DFT results

DFT-r2SCAN gives a Si-for-Cu substitution (SiCu) in SnCu2Te3 (Cm) (1/10 substitution) a DOS within ~0.4 eV of EF of 0.349 states/eV per atom.
MS2 gives a (100) slab of NbNaK2Se4 (I-42m) (12.0 Å thick film) a calculated energy band gap of 1.88 eV.
optB88-vdW predicts that a freestanding sheet of Pt2HfS6 (R-3) (layer number N = 1) has an EA of 4.74 eV.
PBEsol+DMFT gives a (110) slab of SnFeRuZr (F-43m) (8.9 Å thick film) a maximum long-time d-shell magnetic moment in the paramagnetic phase of 1.747 Bohr magnetons, a largest instantaneous d-shell moment m_inst of 2.291 Bohr magnetons and a QP mass enhancement of 2.529.
r2SCAN+SOC predicts that a Zr-for-W substitution (ZrW) in Rh3W (P6_3/mmc) (1/6 substitution) (remark: doubtful: it includes the strain energy of another functional's geometry) has an energy of substitution of -1.98 eV.
DFT-r2SCAN gives a Br-for-S substitution (BrS) (4-fold site) in Co2BaS3 (Cmcm) (1/12 substitution) a DOS within ~0.4 eV of EF of 0.455 states/eV per atom, a spin polarisation of the electronic states near the Fermi level of -11.58 %, a net spin magnetic moment per cell of 18.81 Bohr magnetons and a maximum local spin moment of 2.116 Bohr magnetons.
DFT-r2SCAN predicts that a (001) slab of In2Ag2Au3 (C2/m) (12.9 Å thick film) has a workfunction of 4.70 eV.
evGW0@r2SCAN predicts that PbCdCs2 (Cmcm) has a calculated energy band gap of 0.87 eV.
PET-MAD-S 1.6 (machine-learned potential) gives Cs4Na4Tl4BiSb3 (R3m) a second-order elastic constant C44 of 8.29 GPa, a highest zone-center phonon frequency of the computed cell of 198.1 1/cm, a formation energy referenced to the R3m phases of CsNaTlBi and CsNaTlSb of 0.021 meV atom⁻¹, a ν_VRH of 0.283, a vL (polycrystal) of 2.119 km/s and a vt (polycrystal) of 1.165 km/s.
HISS gives a (001) slab of Al5Ru6Mo (Immm) (12.7 Å thick film) a calculated energy band gap of 0.00 eV.
DFT-PBEsol predicts that a (101) slab of PdSr2 (I4/mcm) (5.1 Å thick film) has a workfunction of 2.52 eV.
DFT-r2SCAN gives a (100) slab of Sn2Ga2In3 (C2/m) (5.1 Å thick film) an average nearest-neighbor distance ⟨dNN⟩ of 2.973 angstrom, a film thickness (nucleus to nucleus) of 3.299 angstrom and a minimum interatomic distance of 2.807 angstrom.
BEEF-vdW predicts that Bi3Pu4Sb (Pm-3m) has a magnetic moment of 2.55 μB/atom.
DFT-PBEsol gives a (10-10) film of Cu7Zn2 (about 12 Å thick, with Au for the outermost Cu) a DOS within ~0.2 eV of EF of 0.356 states/eV per atom.
DFT-r2SCAN predicts that a neutral Pd antisite on the Hf site (PdHf) (6-fold site) in In2ZnPdPt2Hf3 (Cm) (27-atom supercell) has an average nearest-neighbor outward relaxation at the defect site of -0.074 angstrom and a displacement d_max of the most displaced host atom of 0.448 angstrom.
DFT-PBEsol predicts that a (11-20) slab of NbTi3C2N2 (R3m) (4.6 Å thick film) has a surface energy γ of 3.43 J/m2.
DFT-HSE06 predicts that the (110) surface of Cs2NaTiBr6 (Fm-3m) (7.7 Å film) has a maximum local spin moment of 0.906 Bohr magnetons.
vdW-DF-cx gives a neutral Al vacancy defect (VAl) (site 3 of 3) in ordered Ga0.25Al0.75Sb (Cc) (supercell size: 32 atoms, reference: pure elements) (remark: doubtful: it includes the strain energy of another functional's geometry) an energy of formation of 2.42 eV.
PET-OMat-S (machine-learned potential) gives a (001) slab of SiN2 (Pa-3) (8.9 Å thick film) a surface energy γ of 2.06 J/m2.
LAK gives CsRu2P2 (I4/mmm) a calculated energy band gap of 0.00 eV.
optB88-vdW predicts that the (010) surface of HfTiSi (Pnma) (3.6 Å film) has a calculated energy band gap of 0.00 eV.
DFT-r2SCAN predicts that Nb2Fe2O7 (C2/m) has a mean atomic volume of 13.4 Å³ per atom.
optB88-vdW gives MgCa2S3 (Immm) a mh* (harmonic average over directions) of 0.520 m₀ and a median ħω of optical transitions of 6.329 eV.
v2-sregTM predicts that Cu6AgAlCo6 (Pm) has a magnetic moment of 0.72 μB/atom.
rMS-RPBEl gives a Cr-for-W substitution (Cr_W) in V2WO6 (P4_2/mnm) (1/4 substitution) a DOS within ~0.4 eV of EF of 0.314 states/eV per atom, a spin polarisation of the electronic states near the Fermi level of 97.93 %, a net spin magnetic moment per cell of 16 Bohr magnetons and a maximum local spin moment of 2.776 Bohr magnetons.
DFT-HSE06 gives a (100) slab of ordered SrMg0.5Zn0.5Bi2 (I-4m2) (11.4 Å thick film) a calculated energy band gap of 0.00 eV.
OFR2 gives Sr substituting for Ba (next to 2 Ag and 10 Ga) in Ba2AgGa3 (Fmmm) (1 in 8) a DOS within ~0.4 eV of EF of 0.673 states/eV per atom.
BEEF-vdW predicts that the (100) surface of LaRh2P2 (I4/mmm) (8.3 Å film) (remark: doubtful: it includes the strain energy of another functional's geometry) has a surface energy γ of 1.34 J/m2.
r2SCAN+SOC gives a (11-20) slab of ordered Ag3In0.5Al0.5 (R-3) (11.5 Å thick film) a DOS within ~0.2 eV of EF of 0.263 states/eV per atom.
r2SCAN+SOC predicts that the (100) surface of Sc5Se4S (I4/m) (8.5 Å film) has a surface energy γ of 0.80 J/m2.
r2SCAN+SOC predicts that Ba8Rh3Ag (R-3m) has a DOS within ~0.4 eV of EF of 0.617 states/eV per atom.
DFT-PBEsol gives the (0001) surface of Ca3InN3 (P63/m) (12.5 Å film) a surface energy γ of 0.61 J/m2.